CoAl3 (space group R-3m) was studied in EAM (force field) (remark: doubtful: it relaxed to a cell whose proportions differ from the given one's by over 8%), where its compression modulus equals 86 GPa.

Within PET-OMat-S (machine-learned potential), Fe3Pt2Pd3Ag4 (space group P2/m, no. 10) (remark: not the ground state) is found to have a compression modulus of 139 GPa.

Si (elemental silicon) was studied in DFT-PBEsol, where its compression modulus equals 94 GPa. Experiment gives it a bulk modulus of 99 GPa (experimental reference value).

ZnSnO3 (zinc tin trioxide) (space group R32, no. 155) was studied in SevenNet-l3i5 (machine-learned potential), where its compression modulus equals 151 GPa.